First-principles data

[revPBE] SSeSn2 in Pmc21: electron effective mass = 0.18 electron masses
[mBJ] Ga2ScAlAs4 in Pm, 1 + 1 superlattice: electron effective mass = 0.11 electron masses
[DFT-PBE] Ca2SeTe in P4/mmm, 3 + 3 superlattice (remark: doubtful): electron effective mass = 0.33 electron masses
[DFT-r2SCAN] BaO6SrTiZr in Pm, 1 + 1 superlattice (remark: doubtful): electron effective mass = 2.19 electron masses
[revPBE] CeHfO4 in P4/mmm, 1 + 1 superlattice: electron effective mass = 3.54 electron masses
[RPBE] BiSbSe3 in Cc: electron effective mass = 0.24 electron masses
[DFT-PBEsol] BrNTh in P4/nmm (remark: doubtful: it relaxed to a cell whose proportions differ from the given one's by over 8%): electron effective mass = 0.64 electron masses
[DFT-PBEsol] C2CsKPt in P2/m, 1 + 1 superlattice: electron effective mass = 0.24 electron masses
[DFT-PBEsol] SnMgSiGeN4 in Pm, 2 + 2 superlattice: electron effective mass = 0.56 electron masses
[DFT (LDA)] Cl4Zr in P2/c: electron effective mass = 2.25 electron masses
[MS2] AsGaIn2P2 in Imm2: electron effective mass = 0.07 electron masses
[AM05] AsGa4P3 in Amm2: electron effective mass = 0.10 electron masses
[GLLB-SC] C4GeSiSn2 in P3m1, 1 + 1 superlattice: electron effective mass = 0.33 electron masses
[BLYP] Al2LaO6Y in R32, 1 + 1 superlattice: electron effective mass = 1.50 electron masses
[DFT-PBEsol] Cd3STe2 in Imm2: electron effective mass = 0.06 electron masses
[DFT-PBEsol] AgAlSSe in P-4, 2 + 2 superlattice: electron effective mass = 0.16 electron masses
[DFT (LDA)] AlAsInP in Pm: electron effective mass = 0.11 electron masses
[DFT-PBE] GePdPtSiTi2 in Pmm2, 1 + 1 superlattice (remark: doubtful): electron effective mass = 0.68 electron masses
[DFT-r2SCAN] Al3PSb2 in Imm2: electron effective mass = 0.37 electron masses
[DFT-PBEsol] AlB2GaP4 in P3m1, 1 + 1 superlattice (remark: doubtful: the gap is so narrow that the bands may be inverted): electron effective mass = 0.29 electron masses
[DFT-PBE] GaAlAsP in Pm, 3 + 3 superlattice: electron effective mass = 0.12 electron masses
[DFT-PBE] S2SeTeZn4 in P-4m2, 1 + 1 superlattice: electron effective mass = 0.12 electron masses
[AM05] AgAuO in Cmme (remark: doubtful: it relaxed to a cell whose proportions differ from the given one's by over 8%): electron effective mass = 0.45 electron masses
[PBEsol+D3(BJ)] AlAs2Ga2InP2 in Pm, 2 + 2 superlattice: electron effective mass = 0.09 electron masses
[DFT-PBEsol] HfLaO6RbZr in Amm2, 2 + 2 superlattice: electron effective mass = 0.71 electron masses
[PBE+D3(BJ)] CaH4Sr in P4/nmm, 2 + 2 superlattice (remark: doubtful): electron effective mass = 0.52 electron masses
[DFT (LDA)] GeN2OSi in Cm, 1 + 1 superlattice: electron effective mass = 0.47 electron masses
[DFT-PBEsol] AuCsTe in Pmma: electron effective mass = 0.35 electron masses
[mBJ] Cd3SSe2TeZn in Pm, 1 + 1 superlattice (remark: doubtful: the cells may differ in a second way, such as a distortion that only some of them made, so their differences needn't come from the stated change): electron effective mass = 0.19 electron masses
[DFT-PBEsol] La2AlGaO6 in P4/mmm, 2 + 2 superlattice: electron effective mass = 0.55 electron masses
[DFT-PBEsol] rock salt ClNa: electron effective mass = 0.39 electron masses
[DFT-PBEsol] GaN3Sc2 in I4/mmm: electron effective mass = 0.23 electron masses